DFT results

r²SCAN+rVV10 run on MnGeTe3 [#148] finished: magnetic moment = 0.8 μ_B/atom
DFT (PBEsol) run on CoNi5(010) [#65], 10.4 Å thick finished: magnetic moment = 0.9 μ_B/atom